V3Ta2HfC6 in P4mm, #99 | HSE03+SOC | calculated bandgap energy 0.00 eV
GaKC2O6 in R-3, #148 | HSE12s | calculated bandgap energy 6.38 eV
ZnPt4Cd3 in I4/mmm, #139 | optB88-vdW | calculated bandgap energy 0.00 eV
AuPd2Pt in P4/mmm, #123 | PBEsol+SOC | calculated bandgap energy 0.00 eV